Simulation summary

few-layer MoSe2 (N = 4) with AbA BaB AbA BaB stacking order, stacking notation starts at the bottom, capitals mark anions; LDA (remark: not checked against measurements; the LDA lacks long-range dispersion); interlayer binding energy per unit area per interface 13.57 meV Å⁻²